{"compound": "SrOsCl6", "space_group": "R-3m, #166", "method": "r2SCAN+rVV10", "TN [K]": 41, "mean-field critical temperature [K]": 60, "Curie–Weiss temperature [K]": -84, "magnon energy bandwidth [meV]": 16, "highest magnon speed [km s⁻¹]": 8.9, "min. magnon speed [km s⁻¹]": 6.5}